Simulation summary

crystal, space group, system, functional, theoretical band gap [eV]
MoAl2O6, P42/mnm, "(001) slab, 17.1 Å film", r2SCAN meta-GGA, 1.41
Sn3TaS8, C2/m, "2D sheet, 2 layers", DFT-LDA, 0.00